{"compound": "near-interface Cu_Ga plus H in an a-SiO2/a-InGaZnO4 stack", "system": "2.8 Å into the a-InGaZnO4 from interface 1", "method": "HISS", "remark": "one site in one model; includes a wider rearrangement of the stack; not checked against measurements", "reaction energy of passivation with H2 as the atomic reservoir, EF at midgap of amorphous InGaZnO4 (negative if exothermic) [eV]": -2.09}